DFT results

PbSrSb2 (P4/mmm) (wavelength: 532, thickness: 10) was studied in PBEsol, for the best-conducting or the mean polarisation, where its energy of the lowest plasmon for the best-conducting or the mean polarisation equals 13.20 eV.
Within r2SCAN+rVV10, for the best-conducting or the mean polarisation, CaZr2CF4 (P-3m1) is found to have an energy of the lowest plasmon for the best-conducting or the mean polarisation of 2.39 eV.
RuPtBe2 (Fm-3m) (wavelength: 633, thickness: 10) was studied in PBEsol, for the best-conducting or the mean polarisation, where its energy of the lowest plasmon for the best-conducting or the mean polarisation equals 10.92 eV.
Within r2SCAN+rVV10, for the best-conducting or the mean polarisation, SnThAs (P4/nmm) (remark: above a zero of ε1 at 1.59 eV that is too damped to count) is found to have an energy of the lowest plasmon for the best-conducting or the mean polarisation of 16.05 eV.
Within PBEsol, for the best-conducting or the mean polarisation, PtNaB (P-6m2) (wavelength: 633, thickness: 10) is found to have an energy of the lowest plasmon for the best-conducting or the mean polarisation of 2.05 eV.
Within r2SCAN, for the best-conducting or the mean polarisation, GaCdLi (Cmcm) is found to have an energy of the lowest plasmon for the best-conducting or the mean polarisation of 11.14 eV.
Within PBE, for the best-conducting or the mean polarisation, AgMg3Sr2 (R-3m) (wavelength: 300, thickness: 10) is found to have an energy of the lowest plasmon for the best-conducting or the mean polarisation of 8.55 eV.
YCuSi (P63/mmc) (wavelength: 633, thickness: 10) was studied in PBEsol, for the best-conducting or the mean polarisation (remark: above a zero of ε1 at 0.55 eV that is too damped to count), where its energy of the lowest plasmon for the best-conducting or the mean polarisation equals 14.59 eV.
Within r2SCAN, for the best-conducting or the mean polarisation, β-MgAgSb (P4/nmm) is found to have an energy of the lowest plasmon for the best-conducting or the mean polarisation of 13.01 eV.
In2CaNaSe4 (I-4m2) was studied in r2SCAN+rVV10, for the best-conducting or the mean polarisation, where its energy of the lowest plasmon for the best-conducting or the mean polarisation equals 1.17 eV.
B2 rhodium monosilicide was studied in r2SCAN, for the best-conducting or the mean polarisation, where its energy of the lowest plasmon for the best-conducting or the mean polarisation equals 21.68 eV.
ordered Mg0.5Zn0.5PtSn (P-4m2) was studied in r2SCAN+rVV10, for the best-conducting or the mean polarisation, where its energy of the lowest plasmon for the best-conducting or the mean polarisation equals 15.11 eV.